First-principles data

NaMoO2 (space group P6_3/mmc) / r2SCAN+U / mass density 5.30 g/cm3 / energy above the lowest-energy combination of other phases 21 meV atom⁻¹
Na3N (space group Pnma) / r2SCAN / mass density 1.94 g/cm3 / energy above the lowest-energy combination of other phases 276 meV atom⁻¹ / cohesive energy 1.78 eV/atom / density of states at the Fermi level 0.04 per eV per atom
Na3PaO4 (space group P2/c) / r2SCAN+rVV10 / mass density 5.52 g/cm3 / energy above the lowest-energy combination of other phases -45 meV atom⁻¹ / cohesive energy 5.46 eV/atom
CrBO3 (space group R-3c) / r2SCAN+U / mass density 4.24 g/cm3 / energy above the lowest-energy combination of other phases -46 meV atom⁻¹